DFT-LDA gives AsHf2NiP(10-10) (P6_3/mmc) (film 6.5 angstroms in thickness) a theoretical Eg of 0.00 eV.